DFT results

compound	space group	case	method	high-frequency dielectric constant used as input to AMSET
Cu2Mg3(AsO4)4	P1	-	perturbation theory (r2SCAN+U)	4.3
Ba5OS4	R-3m, #166	temperature: 900, bands: hse06, carriers: electrons, doping: 19	perturbation theory (r2SCAN)	4.4
Ag2GeO3	P212121	-	perturbation theory (r2SCAN)	5.4
Au4SiO4	P4_2/n, #86	-	perturbation theory (r2SCAN)	6.8
Ge3As2P	C2/m, #12	-	perturbation theory (r2SCAN)	12.2
ZnLa2O4	Pnma, #62	-	perturbation theory (r2SCAN)	3.9
KRbTe	P4/nmm, #129	-	perturbation theory (r2SCAN)	3.6
CaMgS2	R-3m	-	perturbation theory (r2SCAN)	4.8
In2S3	R-3c	temperature: 300, bands: hse06, carriers: holes, doping: 19	perturbation theory (r2SCAN)	7.9
Mg4Se3S	R3m, #160	-	perturbation theory (r2SCAN)	4.1
orthorhombic GeSe	-	temperature: 600, bands: hse06, carriers: holes, doping: 19	perturbation theory (r2SCAN)	12.7
calcite-type GaBO3	R-3c, #167	-	perturbation theory (r2SCAN)	3.5